Compound  Space group  System  Theory  Result
Mg₄GaPb₅  No. 123  on the lattice of Mg4GaSn5  r²SCAN  density of states within about 0.2 eV of the Fermi level 0.375 states/eV per atom
ScIr2Ga4  R-3m  -  MACE-MPA-0 (machine-learned potential)  energy of formation -0.63 eV per atom
AgCr4MnSe8  F-43m  -  r²SCAN  net moment 1.14 μB per atom
BaSrIn4O8  Pm  at 12 GPa  r²SCAN  lattice constant a 6.185 Å; lattice constant b 4.200 Å; lattice constant c 7.722 Å; density 6.857 g/cm³; mean distance to the nearest neighbour 2.177 Å; shortest distance from O to its first shell of neighbours 2.111 Å
RuPd₈  No. 139  -  HSE  energy of formation -0.07 eV per atom
Ti₄Pd₂Si₃Ge  No. 38  -  N12  density of states within about 0.2 eV of the Fermi level 0.563 states/eV per atom
C2H4N2NiS4  P21/c  -  HSE  calculated smallest direct gap 3.182 eV
TiVPd10  C2/m  -  BEEF-vdW  net moment 0.10 μB per atom